orthorhombic ZnTi5 in Cmmm, no. 65 by DFT (r2SCAN) → incompressibility 108 GPa
(NO2)BF4 in P21/c by r2SCAN+rVV10 → incompressibility 21 GPa